Calculated properties

B5N2P2As (I-4m2, No. 119), -1% [001] uniaxial strain by GFN1-xTB (tight binding) → calculated band gap 2.15 eV
2H-AlP, external pressure of 2 GPa by DD-RSH-CAM → calculated band gap 2.73 eV; vs lab value: AlP (F-43m) at ambient pressure: band gap = 2.5 eV (0 K)
RbLi2SbBr6 (R-3, No. 148), -1.6% (0001) biaxial strain by HSE06 → calculated band gap 3.73 eV
Ga7PAs6 (I-4m2, No. 119), constrained to the Ga7PSb6 lattice by HSE06 → calculated band gap 0.00 eV
Hf2NbGe (P4/mmm, No. 123) by rSCAN → calculated band gap 0.00 eV
Sr2CuZn (R3m, No. 160), +1.2% [11-20] uniaxial strain by HSEsol → calculated band gap 0.00 eV
HfSnPt2Se8 (P2/m, No. 10), -1.2% [100] uniaxial strain by r2SCAN+rVV10 → calculated band gap 0.50 eV
LuNiCuZn (R3m, No. 160) by r2SCAN → calculated band gap 0.00 eV
Ag3Al (Pmm2, No. 25) by HSE06 → calculated band gap 0.00 eV
MnSnN2 (I-42d, No. 122) by PBEsol (remark: not the ground state) → calculated band gap 0.00 eV
BaSrCuZn (R3m, No. 160), constrained to the BaSrPtZn lattice by LDA → calculated band gap 0.00 eV
Ca2Zn2AsS2Cl (Imm2) by WC (remark: doubtful: it relaxed to a cell whose proportions differ from the given one's by over 8%) → calculated band gap 0.78 eV
Ga4Si3GeTe4 (Cm) by optB86b-vdW → calculated band gap 0.45 eV
Ca3GaO (Pm-3m), -0.8% biaxial strain in the (001) plane by r2SCAN → calculated band gap 0.00 eV
ZrZnSb2 (Amm2, No. 38) by SCAN → calculated band gap 0.00 eV
CsKCa2As2 (P4mm, No. 99), constrained to the CsKCa2P2 lattice by HSE06 → calculated band gap 2.06 eV